compound  method  resistance per square [Ω/sq]  N_active at the surface [10¹⁹ cm⁻³]
Si (top layer: 27 nm, P 4×10²⁰ cm⁻³, substrate: B 1×10¹⁸ cm⁻³, anneal: 0.012 s at 1250 °C)  Ours   (PBEsol)  163  34.8